We ran r²SCAN with HSE06 band edges on Zn on ZnS(110) (remark: this method failed a lab check: a barrier's change between two contacts on one III–V crystal; this method failed a lab check: a barrier's change between two nitrides or other such compounds on Si or Ge) and found that its barrier height Φ_Bn is 1.30 eV and its barrier height Φ_Bp is 2.05 eV.
We ran a dielectric-dependent hybrid + SOC on β-Al0.75In0.5Ga0.75O3/β-In0.25Ga1.75O3 on β-Al0.5Ga1.5O3(010) and found that its conduction band lineup (β-In0.25Ga1.75O3 measured from β-Al0.75In0.5Ga0.75O3) is -0.149 eV, its computed E_g(β-Al0.75In0.5Ga0.75O3) is 4.937 eV and its computed E_g(β-In0.25Ga1.75O3) is 4.894 eV.
When the InGaP2(112) [P-4m2] [zincblende (110)]/ZnSnP2(110) [I-42d] interface, coincidence cell 3 is calculated with r²SCAN+rVV10 with HSE06 band edges (remark: not checked against measurements), the valence band lineup (InGaP2 measured from ZnSnP2) is -0.02 eV and the conduction band lineup (InGaP2 measured from ZnSnP2) is 0.04 eV.
When TiN(001) on a WB(112) (α-MoB structure) substrate is calculated with r²SCAN+rVV10, the work of separation W_sep is 2.08 J/m², the adhesion energy W_ad (capped at twice the metal's surface energy) is 2.08 J/m², the θ_c is 80 ° and the equilibrium interfacial distance d_0 is 2.14 Å.